2H-MoSe₂, Ce on the Mo site (CeMo) / r2SCAN+rVV10 / d_min(Ce–Se), q = -1 2.73 Å / magnitude of the Ce displacement from its lattice site for defect charge -1 0.01 Å